Computed values

When N on Se's site in Ag2CdSnSeS3 (Cm) is calculated with r2SCAN+rVV10 with HSE06 band edges, the (0/-) thermodynamic transition level above the valence band edge is 0.67 eV and the (0/-) thermodynamic transition level below the conduction band edge is 0.46 eV.